Simulation summary

When the Ti$_{3}$SbH(111) surface [Pm-3m, cubic] is calculated with GGA-PBEsol, the work function φ is 4.22 eV.

We ran r2SCAN meta-GGA on the Nb$_{4}$CoSi(201) surface [P4/mcc, tetragonal] (non-spin-polarized) and found that its work function φ is 3.97 eV.

When the TiPtZn$_{2}$(110) surface [Fm-3m, cubic] is calculated with r2SCAN meta-GGA, the work function φ is 4.53 eV.

When the Cr$_{2}$AlC MAX phase(10-12) surface (non-spin-polarized) is calculated with DFT-LDA, the work function φ is 4.34 eV.

When the Fe$_{5}$CoGa$_{2}$(111) surface [P-4m2, tetragonal] is calculated with r2SCAN meta-GGA, the work function φ is 4.35 eV.

We ran r2SCAN meta-GGA on the NiRh$_{3}$Cd$_{2}$(11-20) surface [R-3m, rhombohedral] (non-spin-polarized) and found that its work function φ is 4.43 eV.

When the YAlC(101) surface [Cmcm, orthorhombic] is calculated with r2SCAN+D4, the work function φ is 3.57 eV.

We ran r2SCAN meta-GGA on the ZrPdSb(101) surface [Pnma, orthorhombic] and found that its work function φ is 3.78 eV.

We ran r2SCAN meta-GGA on the MgHf$_{2}$Pt$_{2}$(111) surface [P4/mbm, tetragonal] and found that its work function φ is 3.95 eV.

When the (01-12) surface of Ni3Se8 [R-3] is calculated with r2SCAN+rVV10, the work function φ is 5.35 eV.

We ran r2SCAN+rVV10 on the Lu$_{5}$NiPb$_{3}$(11-20) surface [P6$_{3}$/mcm, hexagonal] (non-spin-polarized) and found that its work function φ is 3.94 eV.

When the (312) surface of Cr4Re [I4/m] is calculated with r2SCAN meta-GGA, the work function φ is 4.09 eV.

We ran r2SCAN meta-GGA on the LaScPt$_{2}$Ge$_{2}$(01-12) surface [P-3m1, trigonal] and found that its work function φ is 3.29 eV.

We ran r2SCAN meta-GGA on the V$_{4}$Ni$_{5}$(301) surface [I4/mmm, tetragonal] (non-spin-polarized) and found that its work function φ is 4.93 eV.

When the Pd$_{4}$InSb(110) surface [Pnma, orthorhombic] is calculated with r2SCAN meta-GGA, the work function φ is 4.53 eV.

We ran RPBE on the (310) surface of Pd3S4 [Fd-3m] and found that its work function φ is 5.08 eV.

We ran r2SCAN meta-GGA on the LiGd$_{4}$Pd$_{2}$Sb(112) surface [I4/mcm, tetragonal] and found that its work function φ is 2.93 eV.

When the SrAl$_{12}$(110) surface [I4/mmm, tetragonal] is calculated with r2SCAN meta-GGA, the work function φ is 3.42 eV.

When the (111) surface of CsWN2 [Fd-3m] is calculated with r2SCAN meta-GGA, the work function φ is 1.74 eV.

When the NiOsSb$_{4}$(201) surface [C2/m, monoclinic] (non-spin-polarized) is calculated with r2SCAN+rVV10, the work function φ is 4.41 eV.

We ran r2SCAN meta-GGA on the (21-30) surface of TaMn2 [P63/mmc] and found that its work function φ is 4.06 eV.

We ran GGA-PBEsol on the (112) surface of ZrPtSi [Pnma] and found that its work function φ is 4.36 eV.

We ran r2SCAN+rVV10 on the Sr$_{3}$CuAu$_{2}$(101) surface [Pnma, orthorhombic] and found that its work function φ is 2.69 eV.

We ran r2SCAN meta-GGA on the (010) surface of Mg8Sn [Cmcm] and found that its work function φ is 3.63 eV.